Simulation summary

Mg2Pd4CuSb [R-3m] was studied in r2SCAN, where its unscreened free-carrier plasma energy ħω_p equals 4.97 eV, its minimum unscreened plasma energy over polarizations equals 3.68 eV, its lowest plasmon frequency equals 14.75 eV, its plasmonic quality factor −ε_1/ε_2 at 633 nm equals 0.53, its solar energy absorption of an opaque layer equals 37 % and its visible light transmittance of a 10 nm film equals 38 %. SrIn [Cmcm, No. 63] was studied in r2SCAN, where its unscreened free-carrier plasma energy ħω_p equals 3.49 eV, its minimum unscreened plasma energy over polarizations equals 1.37 eV, its lowest plasmon frequency equals 10.04 eV, its plasmonic quality factor −ε_1/ε_2 at 633 nm equals 0.32, its solar energy absorption of an opaque layer equals 42 % and its visible light transmittance of a 10 nm film equals 32 %. Within r2SCAN, HfZrPdAu [P4mm, No. 99] is found to have an unscreened free-carrier plasma energy ħω_p of 4.19 eV, a minimum unscreened plasma energy over polarizations of 4.02 eV, a lowest plasmon frequency of 12.90 eV, a solar energy absorption of an opaque layer of 45 %, a visible light transmittance of a 10 nm film of 25 % and a hyperbolic window width of 0.00 eV. Ca2AuN [Cmcm, No. 63] was studied in r2SCAN, where its unscreened free-carrier plasma energy ħω_p equals 1.84 eV, its minimum unscreened plasma energy over polarizations equals 0.27 eV, its lowest plasmon frequency equals 1.01 eV, its transparency window width above the plasmon energy equals 0.00 eV, its solar energy absorption of an opaque layer equals 58 % and its visible light transmittance of a 10 nm film equals 32 %.